Calculated properties

When K₂TlPO₄ in I4̄2m, no. 121 is calculated with SevenNet-l3i5 (machine-learned potential), the frequency of the highest optical mode at Γ in the computed cell is 923.7 cm⁻¹.
We ran r2SCAN+rVV10 on a Mo_Nb center in niobium oxytriiodide in C2, no. 5 (substitution level 1/6) and found that its calculated max. energy gap near E_F is 0.881 eV and its calculated occupied-unoccupied gap is 0.881 eV.
When Sn substituting for Al (site 2 of 3) in Sr2AuAg3Al4 in C222 (1 in 12) is calculated with vdW-DF-cx, the electronic DOS in a window of about ±0.4 eV centered on the Fermi energy is 0.460 states/eV per atom.
We ran r2SCAN+rVV10 on a cesium sodium iron chloride double perovskite(110) slab (10.9 Å slab) (remark: doubtful: it includes the strain energy of another functional's geometry) and found that its E_surf is 0.32 J/m².
We ran mBEEF on a neutral Va_W center in TiNbW₂Al₁₂ in Pmmm, no. 47 (supercell of 32 atoms) and found that its electronic DOS in a window of about ±0.4 eV centered on the Fermi energy is 0.274 states/eV per atom.
When Sc₅CSe₄ in I4/m, no. 87 is calculated with r2SCAN, the electronic DOS in a window of about ±0.4 eV centered on the Fermi energy is 0.466 states/eV per atom.
We ran HISS on a TiTaMo₂(110) slab in P4mm, no. 99 (11.1 Å slab) and found that its electronic DOS in a window of about ±0.2 eV centered on the Fermi energy is 0.644 states/eV per atom.
We ran r2SCAN on a trinickel silicide(100) slab in I4/mmm, no. 139 (5.2 Å slab) and found that its E_vac − E_F is 4.85 eV.
When a Ti₂RhNiSb₂(112̄0) slab in R3m, no. 160 (8.4 Å slab) is calculated with PET-OMat-S (machine-learned potential), the E_surf is 1.30 J/m².
When a Fe_Cu center in wurtz-stannite Cu₂CdSiS₄ (substitution level 1/8) is calculated with TM, the net spin magnetic moment per cell is 3.001 μB and the largest on-site spin moment is 2.574 μB.
When a monoclinic ruthenium tetraphosphide(010) slab (9.3 Å slab) is calculated with r2SCAN+rVV10, the ionization potential is 5.39 eV.
When the (110) surface of CsNa2Bi in Fm-3m (5.7 Å film) is calculated with PBEsol, the EA is 2.04 eV.
When L12 FePd₃ is calculated with PBEsol, the electronic DOS in a window of about ±0.2 eV centered on the Fermi energy is 0.888 states/eV per atom, the DOS spin polarization near E_F is -51.55 % and the largest on-site spin moment is 3.324 μB. As measured, it has an ordered moment of 2.73 μB (Cu3Au type, for Fe, 300 K, neutron diffraction and magnetization).
We ran MACE-MPA-0 (machine-learned potential) on Fe2Rh4Pt3 in C2/m (remark: not the ground state) and found that its bulk modulus B_0 is 240 GPa.
When NaAlSe₂ in I4̄2d, no. 122 is calculated with r2SCAN+D3(BJ)-ATM, the calculated max. energy gap near E_F is 3.385 eV and the calculated occupied-unoccupied gap is 3.385 eV.
We ran r2SCAN+D3(BJ) on Zr₄Se₂Te₃S₃ in Cm, no. 8 and found that its D_calc is 5.069 g/cc, its mean nearest-neighbour distance is 2.654 Å, its length of lattice vector a is 13.04 Å, its b is 7.625 Å, its lattice constant c is 9.208 Å and its β angle of the conventional unit cell is 134.2 deg.
When CaPdGa₂Ge in I4mm, no. 107 is calculated with MACE-MPA-0 (machine-learned potential), the bulk modulus B_0 is 58 GPa.
When a TiCoAgAl(110) slab in P4mm, no. 99 (4.0 Å slab) is calculated with PBEsol, the E_surf is 1.66 J/m².
We ran HSE06 on ScAg3AsPO8 in Cm (remark: doubtful: the cell and its end members may not have kept one structure) and found that its energy relative to the composition-weighted average of ScAg₃As₂O₈ and ScAg₃P₂O₈ in their C2/m forms is 3.957 meV atom⁻¹.
We ran LDA on a NpIr₂Si₂(100) slab in P4/nmm, no. 129 (8.2 Å slab) (remark: not the ground state) and found that its E_vac − E_F is 4.55 eV.
We ran SOGGA on a neutral Va_Sn center in ZrCu₂Sn in P6₃/mmc, no. 194 (supercell size: 32 atoms, reference: pure elements) (remark: doubtful: it includes the strain energy of another functional's geometry) and found that its formation energy is 2.87 eV.
We ran r2SCAN+SOC on a Bi_Sn center (site 2 of 4) in Au₆CuInSn₈ in P3̄m1, no. 164 (substitution level 1/24) (remark: doubtful) and found that its electronic DOS in a window of about ±0.4 eV centered on the Fermi energy is 0.341 states/eV per atom.
We ran r2SCAN on a BaNiGe₂(112̄0) slab in R3̄m, no. 166 (14.2 Å slab) and found that its E_surf is 0.74 J/m².
We ran PBEsol on potassium chromium disulfide in R3m, no. 160 and found that its calculated max. energy gap near E_F is 1.010 eV and its calculated occupied-unoccupied gap is 1.010 eV.
We ran HISS on a Cr₈Rh(101) slab in I4/mmm, no. 139 (10.8 Å slab) and found that its electronic DOS in a window of about ±0.2 eV centered on the Fermi energy is 0.562 states/eV per atom.
We ran r2SCAN on a Hf_Cu center (site 1 of 2) in copper thiophosphate in Pmn2₁, no. 31 (substitution level 1/12) and found that its length of lattice vector a is 7.298 Å, its b is 6.231 Å, its lattice constant c is 6.262 Å, its average nearest-neighbor distance at the 4-coordinate dopant site is 2.416 Å and its relative change in mean atomic volume is 3.961 %.
We ran r2SCAN+D3(BJ)-ATM on a P_C center (next to 4 Hf and 2 Zr) in HfZr₂C₃ in I4/mmm, no. 139 (substitution level 1/15) and found that its electronic DOS in a window of about ±0.4 eV centered on the Fermi energy is 0.145 states/eV per atom.
We ran SevenNet-l3i5 (machine-learned potential) on a Co₂Pt₃Cu(101) slab in P4/mmm, no. 123 (10.4 Å slab) and found that its E_surf is 1.83 J/m².
We ran PBEsol on Zr substituting for Hf in CaHfS3 in Pnma (1 in 8) and found that its calculated max. energy gap near E_F is 1.334 eV and its calculated occupied-unoccupied gap is 1.334 eV.
When an yttrium(III) selenide(101̄1) slab in R3̄c, no. 167 (8.8 Å slab) is calculated with PET-OMat-S (machine-learned potential), the E_surf is 0.24 J/m².
When Zr substituting for Y (14-fold site) in Y6PdIn2 in P-62m (1 in 18) is calculated with PBEsol, the electronic DOS in a window of about ±0.4 eV centered on the Fermi energy is 1.337 states/eV per atom.
When an Al_In center in chalcopyrite copper indium telluride (substitution level 1/8) is calculated with r2SCAN, the length of lattice vector a is 6.213 Å, the lattice constant c is 12.41 Å, the average nearest-neighbor distance at the 4-coordinate dopant site is 2.668 Å and the relative change in mean atomic volume is -1.227 %.